Calculated properties

At the PW91 level, a sheet of WSeTe (two layers, parallel, Te over a hollow) (remark: doubtful) shows a VBM depth below vacuum of 5.24 eV. At the r2SCAN+rVV10 level, a sheet of tungsten disulfide (WS2) (two layers, turned 180°, S over a hollow) shows a VBM depth below vacuum of 5.56 eV.